Hf3PbB5 (R-3m)
functional: r2SCAN meta-GGA
formation energy: -0.88 eV/atom

CsY6Ni4Bi5Te2 (R-3m)
functional: r2SCAN+rVV10
formation energy: -0.99 eV/atom

In₁₁AuSi₁₂Se₃₆ (C2)
functional: r2SCAN+rVV10
formation energy: -0.57 eV/atom

CaGe₂O₅ (Pbcn)
functional: r2SCAN meta-GGA
formation energy: -2.19 eV/atom